crystal, symmetry, system, functional, workfunction [eV]
Heusler ScCu2Ga, Fm-3m, "(110) surface, 10.8 Å film", r2SCAN, 3.95